Calculated properties

Cl on the Ni site at the coincidence interface between NiAl(110) and Si-terminated 3C-SiC(111), one solute atom per 1.16 nm², matched at 10:14 surface cells, rotated by 10.9°, SiC strained by 1.4% and -0.6% by r2SCAN (remark: this method missed its lab check; an idealized interface, with no sites tried inside the SiC) -> solute-induced change in the work of separation per solute atom in the Rice-Wang model, solute on the NiAl side after fracture (negative = embrittling) -2.28 eV, areal change in work of separation caused by the solute (negative if embrittling), solute on the NiAl fracture surface -0.32 J/m²
Te at the Σ5 (210)[001] symmetric tilt grain boundary in fcc Ag, one solute atom per 0.75 nm² by RPBE (remark: only its sign in r2SCAN was checked against measurements) -> ΔW_sep per solute atom (Rice-Wang), as-cleaved solute site, negative for embrittlement -0.55 eV
H at the coincidence interface of Mo(110) with N-terminated wurtzite AlN(000-1), one solute atom per 0.84 nm², matched at 6:5 surface cells, rotated by 19.5°, AlN strained by 1.4% and -0.6% by r2SCAN (remark: this method missed its lab check; an idealized interface, with no sites tried inside the AlN) -> change in Griffith work of interfacial separation per solute atom (Rice-Wang, negative if embrittling), solute on the molybdenum fracture surface -0.81 eV, solute-induced change in work of separation, with the solute on the Mo side after fracture -0.15 J/m²
interstitial H at the metastable form of the coincidence interface of NiAl(110) with N-terminated wurtzite AlN(000-1), one solute atom per 0.93 nm², matched at 8:11 surface cells, rotated by 12.4°, AlN strained by 3.7% and -2.7% by PBEsol (remark: the same calculation in r2SCAN missed its lab check; an idealized interface, with no sites tried inside the AlN; the clean interface may be only metastable; the conductor would break within itself first; the fracture surfaces are metastable) -> solute-induced change in the work of separation per solute atom in the Rice-Wang model, solute on the NiAl side after fracture (negative = embrittling) -0.52 eV
Co-doped Ru(0001)/bcc Ta(110) coincidence interface, one solute atom per 0.76 nm², matched at 6:5 surface cells, rotated by 19.5°, Ta strained by 0.2% and -1.8% by RPBE (remark: the same calculation in r2SCAN missed its lab check; an idealized interface, with no sites tried inside the Ta; the conductor would break within itself first) -> change in Griffith work of interfacial separation per solute atom (Rice-Wang, negative if embrittling), solute on the ruthenium fracture surface -0.05 eV
O interstitial at the coincidence-site-lattice interface between IrAl(110) and Ta-terminated TaN(0001) with the WC structure, one solute atom per 1.14 nm², matched at 9:16 surface cells, rotated by 5.9°, TaN strained by -0.4% and -4.2% by RPBE (remark: the same calculation in r2SCAN missed its lab check; an idealized interface, with no sites tried inside the TaN; the conductor would break within itself first) -> solute-induced change in the work of separation per solute atom in the Rice-Wang model, solute on the IrAl side after fracture (negative = embrittling) -0.41 eV
C1 (CaF2-type) CoSi2 with Al substituted on Co sites at the Σ11 (113)[1-10] symmetric tilt grain boundary, one solute atom per 0.94 nm² by RPBE (remark: not checked against measurements; the fracture surfaces are metastable) -> Rice-Wang change in work of separation per solute atom, solute at its most stable site on either fracture surface (negative if embrittling) -1.19 eV
Sb at the Σ9 (221)[1-10] symmetric tilt grain boundary in fcc Cu, one solute atom per 0.77 nm² by PBEsol (remark: only its sign in r2SCAN was checked against measurements) -> ΔW_sep per solute atom (Rice-Wang), as-cleaved solute site, negative for embrittlement -1.21 eV
H impurity at the coincidence interface of (111)-oriented Ir and (0001)-oriented Ti, one solute atom per 1.02 nm², matched at 16:13 surface cells, rotated by 13.9°, Ti strained by 2.7% and 2.7% by RPBE (remark: the same calculation in r2SCAN missed its lab check; an idealized interface, with no sites tried inside the Ti; the interface's composition is only metastable; a lower structure may exist; the conductor would break within itself first) -> change in Griffith work of interfacial separation per solute atom (Rice-Wang, negative if embrittling), solute on the titanium fracture surface -0.38 eV
S on the Al site at the coincidence interface between RuAl(110) and Ta-terminated TaN(0001) in the WC structure, one solute atom per 1.51 nm², matched at 6:10 surface cells, rotated by 24.7°, TaN strained by 1.6% and -0.5% by RPBE (remark: the same calculation in r2SCAN missed its lab check; an idealized interface, with no sites tried inside the TaN; the conductor would break within itself first) -> solute-induced change in the work of separation per solute atom in the Rice-Wang model, solute on the RuAl side after fracture (negative = embrittling) -0.36 eV
Cl substituting for Ti at the metastable form of the coincidence interface of C54 TiSi2(001) with N-terminated wurtzite AlN(000-1), one solute atom per 0.79 nm², matched at 4:9 surface cells, rotated by 0.1°, AlN strained by 2.5% and 1.9%, with a the shortest axis and c the longest by r2SCAN (remark: this method missed its lab check; an idealized interface, with no sites tried inside the AlN; the clean interface may be only metastable; a lower, rearranged form isn't counted; the conductor would break within itself first) -> solute-induced change in the work of separation per solute atom in the Rice-Wang model, solute on the TiSi2 side after fracture (negative = embrittling) -2.27 eV, areal change in work of separation caused by the solute (negative if embrittling), solute on the TiSi2 fracture surface -0.46 J/m²
Ta at the coincidence interface of Ru(0001) with Ta-terminated WC-type TaN(0001), one solute atom per 1.01 nm², matched at 16:13 surface cells, rotated by 13.9°, TaN strained by 2.2% and 2.2% by PBEsol (remark: the same calculation in r2SCAN missed its lab check; an idealized interface, with no sites tried inside the TaN; the conductor would break within itself first) -> change in Griffith work of interfacial separation per solute atom (Rice-Wang, negative if embrittling), solute on the ruthenium fracture surface -0.27 eV
Mo(110)/BCC Ta(110) coincidence interface doped with Al, one solute atom per 0.63 nm², matched at 9:8 surface cells, rotated by 19.5°, Ta strained by 1.1% and 1.1% by PBEsol (remark: the same calculation in r2SCAN missed its lab check; an idealized interface, with no sites tried inside the Ta; an atom of the conductor has entered the other material) -> change in Griffith work of interfacial separation per solute atom (Rice-Wang, negative if embrittling), solute on the tantalum fracture surface -0.82 eV
Ta at the coincidence interface of Cu(111) with Ti-terminated TiN(111), one solute atom per 0.66 nm², matched at 4:3 surface cells, rotated by 30°, TiN strained by -2.4% and -2.4% by r2SCAN (remark: this method missed its lab check; an idealized interface, with no sites tried inside the TiN; the conductor would break within itself first) -> solute-induced change in the work of separation per solute atom in the Rice-Wang model, solute on the TiN side after fracture (negative = embrittling) 1.38 eV, areal change in work of separation caused by the solute (negative if embrittling), solute on the TiN fracture surface 0.33 J/m²
N interstitial at the Σ5 (310)[001] symmetric tilt grain boundary in CsCl-type RuAl, one solute atom per 0.84 nm² by r2SCAN (remark: not checked against measurements) -> Rice-Wang change in work of separation per solute atom, solute at its most stable site on either fracture surface (negative if embrittling) -1.05 eV, change in the Griffith work of interfacial separation due to the solute (most stable site on either fracture surface) -0.20 J/m², surface binding energy of the solute with respect to an interstitial site in bulk RuAl, most stable site on either fracture surface, negative for binding -1.71 eV
tantalum at the coincidence-lattice interface between the (110) face of Mo and the (001) face of TiN, one solute atom per 0.84 nm², matched at 12:10 surface cells, rotated by 26.2°, TiN strained by -1.9% and -4.1% by r2SCAN (remark: this method missed its lab check; an idealized interface, with no sites tried inside the TiN; the fracture surfaces are metastable) -> solute-induced change in the work of separation per solute atom in the Rice-Wang model, solute on the TiN side after fracture (negative = embrittling) 5.07 eV, areal change in work of separation caused by the solute (negative if embrittling), solute on the TiN fracture surface 0.96 J/m²
Al at the [001] Σ13 (510) symmetric tilt grain boundary in bcc Mo, one solute atom per 0.76 nm² by RPBE (remark: only its sign in r2SCAN was checked against measurements) -> ΔW_sep per solute atom (Rice-Wang), as-cleaved solute site, negative for embrittlement -0.82 eV
Al at the coincidence interface of Cu(111) with β-Si3N4(0001), one solute atom per 0.50 nm², matched at 9:1 surface cells, rotated by 0°, Si3N4 strained by -0.3% and -0.3% by PBEsol (remark: the same calculation in r2SCAN missed its lab check; an idealized interface, with no sites tried inside the Si3N4; the conductor would break within itself first; the fracture surfaces are metastable) -> change in Griffith work of interfacial separation per solute atom (Rice-Wang, negative if embrittling), solute on the copper fracture surface 0.10 eV
C interstitial at the coincidence-site-lattice interface between NiAl(110) and Ta-terminated TaN(0001) with the WC structure, one solute atom per 1.51 nm², matched at 13:20 surface cells, rotated by 16.1°, TaN strained by 1.5% and -0.6% by RPBE (remark: the same calculation in r2SCAN missed its lab check; an idealized interface, with no sites tried inside the TaN; a lower, rearranged form isn't counted; the conductor would break within itself first) -> solute-induced change in the work of separation per solute atom in the Rice-Wang model, solute on the TaN side after fracture (negative = embrittling) -0.52 eV
Ti at the Mo/TaN coincidence phase boundary, (110) plane of Mo against the N-terminated (0001) plane of WC-type TaN, one solute atom per 1.05 nm², matched at 15:14 surface cells, rotated by 0.4°, TaN strained by 1.4% and -0.7% by RPBE (remark: the same calculation in r2SCAN missed its lab check; an idealized interface, with no sites tried inside the TaN; the fracture surfaces are metastable) -> change in Griffith work of interfacial separation per solute atom (Rice-Wang, negative if embrittling), solute on the molybdenum fracture surface 0.77 eV
F_i at the NiAl(110)/Ru(0001) CSL interface, one solute atom per 0.93 nm², matched at 8:15 surface cells, rotated by 30°, Ru strained by -0.2% and -2.2% by RPBE (remark: the same calculation in r2SCAN missed its lab check; an idealized interface, with no sites tried inside the Ru; the conductor would break within itself first) -> change in Griffith work of interfacial separation per solute atom (Rice-Wang, negative if embrittling), solute on the ruthenium fracture surface -2.26 eV
Ru substituting for Ni at the Σ3 (112)[1-10] symmetric tilt grain boundary in NiAl with the CsCl structure, one solute atom per 0.80 nm² by PBEsol (remark: not checked against measurements) -> Rice-Wang change in work of separation per solute atom, solute at its most stable site on either fracture surface (negative if embrittling) 0.03 eV
Si substituting for Al at the (211) twin boundary in θ-CuAl2, one solute atom per 0.74 nm² by PBEsol (remark: not checked against measurements) -> Rice-Wang change in work of separation per solute atom, solute at its most stable site on either fracture surface (negative if embrittling) -0.01 eV
N in bcc W at the Σ = 3 symmetric tilt boundary, GB plane (111), rotation axis [1-10], one solute atom per 0.70 nm² by r2SCAN (remark: only its sign was checked against measurements) -> ΔW_sep per solute atom (Rice-Wang), as-cleaved solute site, negative for embrittlement 0.27 eV, ΔW_sep per unit area, no solute redistribution after cleavage 0.06 J/m²